DFT results

With r2SCAN on HSE06 geometries, we obtain for Co substituting for Sn in rutile SnO2 (charge +1, spin 1, about C2v symmetry, nucleus: Sn with 6 O at 2.04 to 2.13 Å, 3.58 Å from the atom with the most spin, mean of 2 alike) (remark: the ground state is unsure; the isotropic part lacks core polarization) an isotropic ¹¹⁹Sn hyperfine coupling a of 18.0 MHz and an axial ¹¹⁹Sn hyperfine coupling b (A∥ = a + 2b) of 0.73 MHz.